Simulation summary

substrate-free HfO$_{2}$ film with a thickness of 5 cation layers, cut parallel to the (111) plane of the polar Pca21 crystal, polar direction c, 45 Å² surface cell with 2 H⁺ attached to the negative face and 2 OH⁻ to the positive face by r2SCAN+rVV10 (remark: not checked against measurements) -> effective coordination number in cation layer 1 (counted from the polarization's positive face) 6.0, effective coordination number in cation layer 2 (counted from the polarization's positive face) 6.8, effective coordination number in cation layer 3 (counted from the polarization's positive face) 6.8, effective coordination number in cation layer 4 (counted from the polarization's positive face) 6.7, effective coordination number in cation layer 5 (counted from the polarization's positive face) 6.0
a free-standing (-111) film of 5 cation layers cut from monoclinic (P21/c) ZrO2, at -1.5% biaxial strain, bare by r2SCAN+rVV10 (remark: not checked against measurements) -> effective coordination number in cation layer 1 (counted from the surface, mean of both faces) 5.8, effective coordination number in cation layer 2 (counted from the surface, mean of both faces) 6.8, effective coordination number in cation layer 3 (counted from the surface, mean of both faces) 6.8
substrate-free Hf$_{0.5}$Zr$_{0.5}$O$_{2}$ film with a thickness of 8 cation layers, cut parallel to the (110) plane of the polar Pca21 crystal, [001] polar axis, layer-by-layer Hf/Zr ordering, peroxide-type O adsorption on both faces (3 added O per face per 37 Å²) by r2SCAN+rVV10 (remark: not checked against measurements) -> effective coordination number in cation layer 1 (counted from the face with the higher vacuum level) 6.5, effective coordination number in cation layer 2 (counted from the face with the higher vacuum level) 6.5, effective coordination number in cation layer 3 (counted from the face with the higher vacuum level) 6.8, effective coordination number in cation layer 4 (counted from the face with the higher vacuum level) 6.8, effective coordination number in cation layer 5 (counted from the face with the higher vacuum level) 6.8, effective coordination number in cation layer 6 (counted from the face with the higher vacuum level) 6.8